With PET-OMat-S (machine-learned potential), we obtain for YScInN3 (I4mm) an elastic tensor component C44 of 110.9 GPa, a ν (Hill average) of 0.243, an aggregate compressional wave velocity VP of 6.926 km s⁻¹, a vt (polycrystal) of 4.037 km s⁻¹ and a Debye characteristic temperature from elastic data of 564.2 K. With PET-OMat-S (machine-learned potential), we obtain for La2GaTe (P4/mmm) an elastic tensor component C44 of 11.12 GPa and a ν (Hill average) of 0.364.